Calculated properties

- aqueous cleavage of the Si-N bond of Si(OH)2-NH in the ring Si(OH)2NH(SiH2NH)2 (a cluster model of silicon nitride) by HF with H3O⁺, 1 M pre-complexed etchant, +3 explicit H2O, associative route, alternative to the lowest route found: PBE0-D3(BJ)/SMD//B3LYP-D4 (remark: this method missed its lab check; rough, as a constrained structure stands in for a saddle; ωB97M-V's Si-N barriers are far below those from measured etch rates) Gibbs energy barrier at 25 °C (largest rise from the reactants or any minimum reached first) 25.5 kJ/mol
- Si-Si bond cleavage in Si(SiH₃)F₂-SiH₃ (a cluster model of silicon) by H₃PO₄ in aqueous solution, associative attack at 1 molar etchant, with 3 more water molecules included explicitly: PBE0-D3(BJ)/SMD//B3LYP-D4 (remark: this method missed its lab check) Gibbs energy barrier at 25 °C (largest rise from the reactants or any minimum reached first) 87.8 kJ/mol, log10 of the Eyring rate per bond in s⁻¹ (25 °C, 1 mol/L of etchant) -2.6
- aqueous cleavage of the Si-O bond of Si(CH3)3-OSi(OH)3 (a cluster model of a silylated oxide or low-k film) by acetic acid, associative attack at 1 molar etchant, with 3 more water molecules included explicitly: r2SCAN-D4/SMD//B3LYP-D4 (remark: this method missed its lab check) Gibbs energy barrier at 25 °C (largest rise from the reactants or any minimum reached first) 115.4 kJ/mol, log10 of the Eyring rate per bond in s⁻¹ (25 °C, 1 mol/L of etchant) -7.4
- Si(NH₂)₃–N(CH₃)₂ + H2O (aqueous Si–N cleavage assisted by H₃PO₄, SiCN cluster model), associative attack at 1 molar etchant, with 3 more water molecules included explicitly: ωB97M-V/C-PCM//B3LYP-D4 (remark: this method missed its lab check; probably overstates the barrier, as another protonated group would leave first; ωB97M-V's Si-N barriers are far below those from measured etch rates) Gibbs energy barrier at 25 °C (largest rise from the reactants or any minimum reached first, even off the path) 73.0 kJ/mol, log10 of the Eyring rate per bond in s⁻¹ (25 °C, 1 mol/L of etchant) 0.0
- the aqueous cleavage of the Ge-Si bond of GeH(SiH3)F-SiH3 (a cluster model of SiGe) by F⁻, 3 further explicit waters, etchant at 1 mol/L, an alternative to the lowest path found, direct path with no adduct: r2SCAN-D4/SMD//B3LYP-D4 (remark: this method missed its lab check; rough, as a constrained structure stands in for a saddle; ωB97M-V's barriers for Ge and SiGe are far above those from measured etch rates) Gibbs energy barrier at 25 °C (largest rise from the reactants or any minimum reached first) 136.8 kJ/mol
- Si-Si cleavage by HF₂⁻(aq) in SiGe modeled as the Si(GeH₃)₂(OH)-SiH₃ cluster, associative attack at 1 molar etchant, with 3 more water molecules included explicitly: ωB97M-V/SMD//B3LYP-D4 (remark: this method missed its lab check) Gibbs energy barrier at 25 °C (largest rise from the reactants or any minimum reached first) 74.6 kJ/mol, log10 of the Eyring rate per bond in s⁻¹ (25 °C, 1 mol/L of etchant) -0.3, log10 of the second-order Eyring rate constant per bond in L mol⁻¹ s⁻¹ (25 °C, dilute limit) -0.3
- aqueous cleavage of the B-N bond of B(OH)2-NHBH2 (a cluster model of boron nitride) by acid hydrolysis with H3O⁺, explicit solvation by 3 further H2O, 1 mol dm⁻³ etchant, associative mechanism as an alternative to the lowest route found: ωB97M-V/SMD//B3LYP-D4 (remark: this method missed its lab check; probably too high, as the hydronium must stay beside the bond) Gibbs energy barrier at 25 °C (largest rise from the reactants or any minimum reached first) 109.0 kJ/mol
- Si-H bond cleavage in Si(GeH₃)(SiH₃)(OH)-H (SiGe cluster model) by aqueous HF, associative attack at 1 molar etchant, with 3 more water molecules included explicitly: ωB97M-V/C-PCM//B3LYP-D4 (remark: this method missed its lab check) Gibbs energy barrier at 25 °C (largest rise from the reactants or any minimum reached first) 74.5 kJ/mol, log10 of the Eyring rate per bond in s⁻¹ (25 °C, 1 mol/L of etchant) -0.3
- the aqueous cleavage of the Si-F bond of SiF3-F by NH3, 3 further explicit waters, etchant at 1 mol/L, an alternative to the lowest path found, associative path: DLPNO-CCSD(T)/CBS//B3LYP-D4 plus ωB97M-V/SMD solvation (remark: this method missed its lab check; rough, as a constrained structure stands in for a saddle) Gibbs energy barrier at 25 °C (largest rise from the reactants or any minimum reached first) 82.8 kJ/mol
- aqueous oxidation of the Si-Si bond of Si(OH)3-SiH3 (a cluster model of silicon) by H2O2 with F⁻, 3 additional explicit water molecules, 1 M preassociated etchant, stepwise oxidation: ωB97M-V/SMD//B3LYP-D4 (remark: this method missed its lab check) Gibbs energy barrier at 25 °C (largest rise from the reactants or any minimum reached first) 78.2 kJ/mol, log10 of the Eyring rate per bond in s⁻¹ (25 °C, 1 mol/L of preassociated etchant) -0.9
- the aqueous cleavage of the Si-O bond of Si(OH)3-OB(OH)2 (a cluster model of borosilicate glass) by HF with H3O⁺, 3 further explicit waters, etchant at 1 mol/L, its parts already together, associative path: PBE0-D3(BJ)/SMD//B3LYP-D4 (remark: this method missed its lab check) Gibbs energy barrier at 25 °C (largest rise from the reactants or any minimum reached first) 58.5 kJ/mol, log10 of the Eyring rate per bond in s⁻¹ (25 °C, 1 mol/L of preassociated etchant) 2.6
- cleavage of the Si–O bond in Si(CH₃)₃-OSiH₃, a molecular model of low-k organosilicate glass, by aqueous HF, associative attack at 1 molar etchant, with 3 more water molecules included explicitly: ωB97M-V/SMD//B3LYP-D4 (remark: this method missed its lab check) Gibbs energy barrier at 25 °C (largest rise from the reactants or any minimum reached first) 106.4 kJ/mol, log10 of the Eyring rate per bond in s⁻¹ (25 °C, 1 mol/L of etchant) -5.8, log10 of the second-order Eyring rate constant per bond in L mol⁻¹ s⁻¹ (25 °C, dilute limit) -5.8
- the aqueous oxidation of the Si-Si bond of SiH-Si across the dimer of a nine-atom cage cut from Si(100) and capped with H (a cluster model of silicon) by H2O2, 3 further explicit waters, etchant at 1 mol/L, an alternative to the lowest path found, one-step oxidation: ωB97M-V/SMD//B3LYP-D4 (remark: this method missed its lab check) Gibbs energy barrier at 25 °C (largest rise from the reactants or any minimum reached first) 133.8 kJ/mol
- aq. ClO⁻ oxidation of SiH₂(GeH₃)-GeH₃ (Si-Ge bond, cluster model for SiGe), reactants plus 3 explicit H2O, etchant conc. 1 M, multistep oxidative route: ωB97M-V/C-PCM//B3LYP-D4 (remark: this method missed its lab check; ωB97M-V's barriers for Ge and SiGe are far above those from measured etch rates) Gibbs energy barrier at 25 °C (largest rise from the reactants or any minimum reached first) 55.0 kJ/mol, log10 of the Eyring rate per bond in s⁻¹ (25 °C, 1 mol/L of etchant) 3.2
- the aqueous cleavage of the Si-C bond of Si(OH)3-CH2SiH3 (a cluster model of SiC or SiCO) by HF, 2 further explicit waters, etchant at 1 mol/L, dissociative path: r2SCAN-D4/SMD//B3LYP-D4 (remark: this method missed its lab check) Gibbs energy barrier at 25 °C (largest rise from the reactants or any minimum reached first) 139.8 kJ/mol, log10 of the Eyring rate per bond in s⁻¹ (25 °C, 1 mol/L of etchant) -11.7
- aqueous cleavage of the Si-Si bond of SiH3-SiH3 (a cluster model of silicon) by water, adduct-free direct route in pure H₂O, 3 explicit waters in addition to the reactants: ωB97M-V/SMD//B3LYP-D4 (remark: this method missed its lab check) Gibbs energy barrier at 25 °C (largest rise from the reactants or any minimum reached first) 132.0 kJ/mol, log10 of the Eyring rate per bond in s⁻¹ (25 °C, in pure water) -10.3
- Si-O hydrolysis of Si(OH)₃-OSn(OH)₃(aq) by H2O (Sn silicate cluster), microsolvated by 3 additional waters, in pure water, associative channel, not the lowest located: LC-ωPBE-D3(BJ)/SMD//B3LYP-D4 (remark: this method missed its lab check; the metal has fewer neighbors than in many solids, so may react far more easily than its film; the metal may hold too few waters; forms with a further bridge, which can be much lower, were left out) Gibbs energy barrier at 25 °C (largest rise from the reactants or any minimum reached first) 63.3 kJ/mol
- HF-mediated In–P bond scission in the InP model cluster InCl₂(H₂O)-PH₂ in water, explicit solvation by 3 extra H2O, etchant conc. 1 M, alternate mechanism to the lowest found, via initial addition of the new ligand to the metal: LC-ωPBE-D3(BJ)/SMD//B3LYP-D4 (remark: this method missed its lab check; rough, as a constrained structure stands in for a saddle; the metal has fewer neighbors than in many solids, so may react far more easily than its film; the metal may hold too few waters; ωB97M-V's barriers on metals are below measured ones) Gibbs energy barrier at 25 °C (largest rise from the reactants or any minimum reached first) 48.9 kJ/mol
- Ge–O bond cleavage in Ge(OGeH₃)(OH)₂-OGeH₃ (a cluster model of GeO₂) by F⁻ in aqueous solution, associative attack at 1 molar etchant, with 3 more water molecules included explicitly: PBE0-D3(BJ)/SMD//B3LYP-D4 (remark: this method missed its lab check) Gibbs energy barrier at 25 °C (largest rise from the reactants or any minimum reached first) 69.9 kJ/mol, log10 of the Eyring rate per bond in s⁻¹ (25 °C, 1 mol/L of etchant) 0.5
- Si-H scission by OH⁻ (aq., Si(GeH₃)₂(OH)-H cluster for SiGe), associative attack at 1 molar etchant, with 3 more water molecules included explicitly: PBE0-D3(BJ)/SMD//B3LYP-D4 (remark: this method missed its lab check) Gibbs energy barrier at 25 °C (largest rise from the reactants or any minimum reached first) 62.9 kJ/mol, log10 of the Eyring rate per bond in s⁻¹ (25 °C, 1 mol/L of etchant) 1.8
- the aqueous cleavage of the Si-N bond of Si(NHSiH3)F2-NHSiH3 (a cluster model of silicon nitride) by HF, 3 further explicit waters, etchant at 1 mol/L, an alternative to the lowest path found, associative path: PBE0-D3(BJ)/SMD//B3LYP-D4 (remark: this method missed its lab check; ωB97M-V's Si-N barriers are far below those from measured etch rates) Gibbs energy barrier at 25 °C (largest rise from the reactants or any minimum reached first) 42.9 kJ/mol
- HF-mediated Si–O bond scission in the SiO₂ model cluster Si(OH)₃-OSi(OH)₃ in water, explicit solvation by 3 further H2O, 1 mol dm⁻³ etchant, associative mechanism as an alternative to the lowest route found: PBE0-D3(BJ)/SMD//B3LYP-D4 (remark: this method missed its lab check) Gibbs energy barrier at 25 °C (largest rise from the reactants or any minimum reached first) 62.2 kJ/mol
- HCl-mediated In–O bond scission in the In₂O₃ model cluster In(OH)₂(H₂O)-OIn(OH)₂(H₂O) in water, 3 additional explicit water molecules, 1 M preassociated etchant, incoming ligand binds to the metal first: ωB97M-V/SMD//B3LYP-D4 (remark: this method missed its lab check; the metal has fewer neighbors than in many solids, so may react far more easily than its film; the metal may hold too few waters; ωB97M-V's barriers on metals are below measured ones; forms with a further bridge, which can be much lower, were left out) Gibbs energy barrier at 25 °C (largest rise from the reactants or any minimum reached first) 36.5 kJ/mol, log10 of the Eyring rate per bond in s⁻¹ (25 °C, 1 mol/L of preassociated etchant) 6.4
- the aqueous cleavage of the Ga-O bond of Ga(OH)2(H2O)-OSi(OH)3 (a cluster model of a silicate of Ga) by F⁻, 3 further explicit waters, etchant at 1 mol/L, a path on which the metal first binds the new group: r2SCAN-D4/SMD//B3LYP-D4 (remark: this method missed its lab check; the metal has fewer neighbors than in many solids, so may react far more easily than its film; the metal may hold too few waters; ωB97M-V's barriers on metals are below measured ones; forms with a further bridge, which can be much lower, were left out) Gibbs energy barrier at 25 °C (largest rise from the reactants or any minimum reached first) 41.2 kJ/mol, log10 of the Eyring rate per bond in s⁻¹ (25 °C, 1 mol/L of etchant) 5.6